First-principles data

When the surface reaction Si3H8_ads + Br_ads → SiH3SiH2SiH2_ads + HBr_ads on Si-terminated tetragonal MoSi2(112) is calculated with RPBE//rev-vdW-DF2, the activation barrier from the separately adsorbed reactants is 1.54 eV.
We ran rev-vdW-DF2 on the reaction Mo(acac)* + O* → Mo* + CH3C(O)2CHC(CH3)O* on Mo(321) (acac: acetylacetonate) (remark: this method missed its lab check; the barrier may be too low, as DFT didn't follow the whole path) and found that its activation barrier from the separately adsorbed reactants is 2.77 eV.
We ran RPBE//rev-vdW-DF2 on the reaction Ru(CH3)Cl3* + H* → RuCl3* + CH4* on Ru(0001) (remark: the saddle is only one stage's, and another may be higher; DFT didn't follow the whole path) and found that its activation barrier from the separately adsorbed reactants is 0.47 eV.
When the step in which adsorbed H2O and adsorbed F react to give adsorbed HF and adsorbed OH on Rh(211) is calculated with rev-vdW-DF2 (remark: this method missed its lab check; the saddle is mainly another motion than the bond's breaking), the activation barrier from the separately adsorbed reactants is 0.18 eV.
When MoI4* + SiI3* → MoI3* + SiI4* on Mo3Si(110) (Si termination) is calculated with optB88-vdW//rev-vdW-DF2 (remark: the same calculation in rev-vdW-DF2 missed its lab check; close to its periodic image, so may depend on the cell's size), the activation barrier from the separately adsorbed reactants is 0.86 eV.
We ran r2SCAN+rVV10//rev-vdW-DF2 on the reaction Ir(cod)(Cp)* + O* → Ir(cyclo[CCHCHCHCH])(cod)* + OH* on Ir(211) (cod: 1,5-cyclooctadiene) (remark: the same calculation in rev-vdW-DF2 missed its lab check) and found that its activation barrier from the separately adsorbed reactants is 1.47 eV.
When the reaction NH3* + Cl* → NH2* + HCl* on Cu(111) is calculated with optB88-vdW//rev-vdW-DF2 (remark: the same calculation in rev-vdW-DF2 missed its lab check; the top lies below the separated reactants or products), the activation barrier from the separately adsorbed reactants is 1.61 eV.
We ran optB88-vdW//rev-vdW-DF2 on the reaction Al(C2H5)3Cl* + TaCl4* → Al(C2H5)2Cl* + Ta(C2H5)Cl4* on Al-terminated Al3Ta(110) (remark: the same calculation in rev-vdW-DF2 missed its lab check; the program warned about an electronic state; the surface itself rearranges) and found that its activation barrier from the separately adsorbed reactants is 1.60 eV.
When the reaction Ni(EtCp)2* + H* → Ni(EtCp)* + EtCpH* on Al/Ni-terminated NiAl(110) (EtCpH: 1-ethylcyclopentadiene) is calculated with optB88-vdW//rev-vdW-DF2 (remark: the same calculation in rev-vdW-DF2 missed its lab check; the path may rise further; only an estimate, as no saddle converged), the activation barrier from the separately adsorbed reactants is 1.09 eV.
When the reaction AlI3* + CuI* → AlI4* + Cu* on Al-terminated θ-CuAl2(001) is calculated with optB88-vdW//rev-vdW-DF2 (remark: the same calculation in rev-vdW-DF2 missed its lab check; further bonds break past the saddle), the activation barrier from the separately adsorbed reactants is 0.93 eV.
When the reaction Al(CH3)3Cl* + TiCpCl2* → Ti(CH3)CpCl2* + Al(CH3)2Cl* on Al-terminated Al3Ti(110) is calculated with RPBE//rev-vdW-DF2 (remark: only an estimate, as no saddle converged), the activation barrier from the separately adsorbed reactants is 1.13 eV.
When the step in which adsorbed WCl5 and adsorbed Si react to give adsorbed WCl4 and adsorbed SiCl on W(110) is calculated with optB88-vdW//rev-vdW-DF2 (remark: the same calculation in rev-vdW-DF2 missed its lab check; a lower minimum lies just before the saddle; only an estimate, as no saddle converged), the activation barrier from the separately adsorbed reactants is 0.76 eV.
When the step in which adsorbed NH3 and adsorbed I react to give adsorbed NH2 and adsorbed HI on Co/Si-terminated CoSi(100) is calculated with RPBE//rev-vdW-DF2, the activation barrier from the separately adsorbed reactants is 1.49 eV.